Formula	Symmetry	System	Functional	Strain component in the direction normal to (0001) [%]
WMoSTe3	P3m1	-1% biaxial strain in the (0001) plane	rev-vdW-DF2	0.464
Ta2Nb2CN3	P-6m2	-0.8% biaxial strain in the (0001) plane	DFT-PBE	0.784
GeCSi6	R3	-2% biaxial strain in the (0001) plane	DFT-r2SCAN	1.650
ordered Hf₀.₅Ti₀.₅S₂	P3̄m1, no. 164	(0001) biaxial strain, ε = +1%	PBE+D3(BJ)	-0.384